Calculated properties

## H-transfer step from adsorbed C2H2 to the Ru(10-11) surface, C2H2* → CHC* + H*
harmonic transition-state theory on optB88-vdW//rev-vdW-DF2 results
remark: the same calculation in rev-vdW-DF2 missed its lab check on barriers
log10 of the forward rate constant in s⁻¹ at 200 °C: 8.3
log10 of the forward rate constant in s⁻¹ at 300 °C: 9.2
log10 of the forward rate constant in s⁻¹ at 400 °C: 9.8
base-10 logarithm of the per-site reverse rate constant in s⁻¹ at 300 °C and unit coverages: 6.3
log10 of the reactive sticking coefficient at 300 °C: 0.0

## Ru(C2H5)Cl3(a) → RuCl3(a) + C2H5(a) at the Al-terminated RuAl(100) surface
harmonic transition-state theory on rev-vdW-DF2 results
remark: this method missed its lab check on barriers
log10 of the forward rate constant in s⁻¹ at 200 °C: -0.9
log10 of the forward rate constant in s⁻¹ at 300 °C: 1.7
log10 of the forward rate constant in s⁻¹ at 400 °C: 3.5

## oxygen transfer from adsorbed MoOCl3 to the Si-terminated (10-11) surface of hexagonal MoSi2 to form adsorbed MoCl3
harmonic transition-state theory on RPBE//rev-vdW-DF2 results
remark: the surface itself rearranges
log10 of the forward rate constant in s⁻¹ at 200 °C: 4.5
log10 of the forward rate constant in s⁻¹ at 300 °C: 5.9
log10 of the forward rate constant in s⁻¹ at 400 °C: 6.9
base-10 logarithm of the per-site reverse rate constant in s⁻¹ at 300 °C and unit coverages: 4.2
log10 of the reactive sticking coefficient at 300 °C: -2.5

## Cl-transfer step from adsorbed AlHCl to the Rh(111) surface, AlHCl* → AlH* + Cl*
harmonic transition-state theory on r2SCAN+rVV10//rev-vdW-DF2 results
remark: the same calculation in rev-vdW-DF2 missed its lab check on barriers; a bond is so stretched that an adsorbate may be little more than its pieces; the barrier may be far too high, as the path may not begin at the reactant's lowest pose; the slab's lower magnetic state isn't used
log10 of the forward rate constant in s⁻¹ at 200 °C: 1.4
log10 of the forward rate constant in s⁻¹ at 300 °C: 3.3
log10 of the forward rate constant in s⁻¹ at 400 °C: 4.6

## SiF3N(CH3)2* dissociation into N(CH3)2* and SiF3* on the Co/Si-terminated CoSi(100) surface
harmonic transition-state theory on r2SCAN+rVV10//rev-vdW-DF2 results
remark: the same calculation in rev-vdW-DF2 missed its lab check on barriers; the saddle is mainly another motion than the bond's breaking; the slab's lower magnetic state isn't used
log10 of the forward rate constant in s⁻¹ at 200 °C: 6.5
log10 of the forward rate constant in s⁻¹ at 300 °C: 7.5
log10 of the forward rate constant in s⁻¹ at 400 °C: 8.2
log10 of the reactive sticking coefficient at 300 °C: -1.8

## *HCN → *CN + *H on CoSi2(111) (Si-terminated)
harmonic transition-state theory on rev-vdW-DF2 results
remark: this method missed its lab check on barriers
log10 of the forward rate constant in s⁻¹ at 200 °C: 2.0
log10 of the forward rate constant in s⁻¹ at 300 °C: 4.0
log10 of the forward rate constant in s⁻¹ at 400 °C: 5.4
base-10 logarithm of the per-site reverse rate constant in s⁻¹ at 300 °C and unit coverages: 5.2
log10 of the reactive sticking coefficient at 300 °C: -1.7

## scission of SiHCl* into SiCl* and H* on Si-terminated MnP-type RhSi(011) (cell axes ordered b < a < c)
harmonic transition-state theory on rev-vdW-DF2 results
remark: this method missed its lab check on barriers
log10 of the forward rate constant in s⁻¹ at 200 °C: 8.4
log10 of the forward rate constant in s⁻¹ at 300 °C: 9.2
log10 of the forward rate constant in s⁻¹ at 400 °C: 9.8
base-10 logarithm of the per-site reverse rate constant in s⁻¹ at 300 °C and unit coverages: 9.6

## reaction Ti(N(CH3)2)2(HCl)(NH)Cl* → Ti(N(CH3)2)2(NH)Cl* + HCl* on N/Ti-terminated TiN(100)
harmonic transition-state theory on RPBE//rev-vdW-DF2 results
remark: freeing the products takes more than this barrier; only an estimate, as no saddle converged; a reactant or product has no intact minimum
log10 of the forward rate constant in s⁻¹ at 200 °C: 13.0
log10 of the forward rate constant in s⁻¹ at 300 °C: 13.1
log10 of the forward rate constant in s⁻¹ at 400 °C: 13.1

## surface reaction CH3N(CH3)CH2C(CH3)O(ads) + O(ads) → CH3N(CH3)CH2C(CH2)O(ads) + OH(ads) on Cu(111)
harmonic transition-state theory on RPBE//rev-vdW-DF2 results
remark: a lower minimum lies just before the saddle
log10 of the forward rate constant in s⁻¹ at 200 °C, per site at unit coverages: 8.9
log10 of the forward rate constant in s⁻¹ at 300 °C, per site at unit coverages: 9.4
log10 of the forward rate constant in s⁻¹ at 400 °C, per site at unit coverages: 9.7

## HF* + O* → OH* + F* on Mo(110) predosed to 6.2 O per nm², 1.12 nm² cell
harmonic transition-state theory on rev-vdW-DF2 results
remark: this method missed its lab check on clean surfaces' barriers
log10 of the forward rate constant in s⁻¹ at 200 °C, per site at unit coverages: 12.7
log10 of the forward rate constant in s⁻¹ at 300 °C, per site at unit coverages: 12.8
log10 of the forward rate constant in s⁻¹ at 400 °C, per site at unit coverages: 12.8
base-10 logarithm of the per-site reverse rate constant in s⁻¹ at 300 °C and unit coverages: 7.5

## CH3CH* dissociation to CH3C* + H* over the Ru/Si-terminated CsCl-type RuSi(110) slab
harmonic transition-state theory on RPBE//rev-vdW-DF2 results
log10 of the forward rate constant in s⁻¹ at 200 °C: 11.6
log10 of the forward rate constant in s⁻¹ at 300 °C: 11.9
log10 of the forward rate constant in s⁻¹ at 400 °C: 12.1
base-10 logarithm of the per-site reverse rate constant in s⁻¹ at 300 °C and unit coverages: 9.9

## ZnCl* dissociation to Zn* and Cl* on the Ni(111) surface
harmonic transition-state theory on RPBE//rev-vdW-DF2 results
log10 of the forward rate constant in s⁻¹ at 200 °C: 6.1
log10 of the forward rate constant in s⁻¹ at 300 °C: 7.1
log10 of the forward rate constant in s⁻¹ at 400 °C: 7.8
base-10 logarithm of the per-site reverse rate constant in s⁻¹ at 300 °C and unit coverages: 10.2

## Al(N(CH3)2)Cl2* decomposition to Al(N(CH3)2)Cl* + Cl* over the Al/Ni-terminated (110) surface of NiAl
harmonic transition-state theory on r2SCAN+rVV10//rev-vdW-DF2 results
remark: the same calculation in rev-vdW-DF2 missed its lab check on barriers
log10 of the forward rate constant in s⁻¹ at 200 °C: 8.9
log10 of the forward rate constant in s⁻¹ at 300 °C: 9.7
log10 of the forward rate constant in s⁻¹ at 400 °C: 10.2
base-10 logarithm of the per-site reverse rate constant in s⁻¹ at 300 °C and unit coverages: 10.8
log10 of the reactive sticking coefficient at 300 °C: 0.0

## reaction cyclo[C(CH2CH3)CH2CH2CHCH]* → EtCpH* + H* on Ir(211), EtCpH: 1-ethylcyclopentadiene
harmonic transition-state theory on optB88-vdW//rev-vdW-DF2 results
remark: the same calculation in rev-vdW-DF2 missed its lab check on barriers
log10 of the forward rate constant in s⁻¹ at 200 °C: 10.8
log10 of the forward rate constant in s⁻¹ at 300 °C: 11.1
log10 of the forward rate constant in s⁻¹ at 400 °C: 11.4
base-10 logarithm of the per-site reverse rate constant in s⁻¹ at 300 °C and unit coverages: 4.5

## the reaction Rh(acac)3* + H* → Rh(acac)2* + Hacac* on Al/Rh-terminated RhAl(110), Hacac: acetylacetone (enol), acac: acetylacetonate
harmonic transition-state theory on optB88-vdW//rev-vdW-DF2 results
remark: the same calculation in rev-vdW-DF2 missed its lab check on barriers; a lower path, on which other bonds change too, may exist; only an estimate, as no saddle converged
log10 of the forward rate constant in s⁻¹ at 200 °C, per site at unit coverages: 6.3
log10 of the forward rate constant in s⁻¹ at 300 °C, per site at unit coverages: 7.6
log10 of the forward rate constant in s⁻¹ at 400 °C, per site at unit coverages: 8.5
base-10 logarithm of the per-site reverse rate constant in s⁻¹ at 300 °C and unit coverages: -3.3

## O-transfer step from adsorbed CHCO to the Co(0001) surface, CHCO* → CHC* + O*
harmonic transition-state theory on RPBE//rev-vdW-DF2 results
log10 of the forward rate constant in s⁻¹ at 200 °C: -4.3
log10 of the forward rate constant in s⁻¹ at 300 °C: -1.3
log10 of the forward rate constant in s⁻¹ at 400 °C: 0.8
base-10 logarithm of the per-site reverse rate constant in s⁻¹ at 300 °C and unit coverages: -2.8